Simulation summary

r²SCAN run on Zr12Al3Sb (space group Pmmm) finished: Fermi-level density of states g(E_F) in the presence of SOC = 0.96 per eV per atom
r²SCAN run on Pd2CuAu2 (space group C2/m) finished: Fermi-level density of states g(E_F) in the presence of SOC = 0.34 per eV per atom
r²SCAN run on IrPdAl2 (space group P4/mmm) finished: Fermi-level density of states g(E_F) in the presence of SOC = 0.30 per eV per atom
r²SCAN run on Hf3Co6Al2 (space group Im-3m) finished: Fermi-level density of states g(E_F) in the presence of SOC = 0.98 per eV per atom, cohesive energy with SOC = 5.19 eV/atom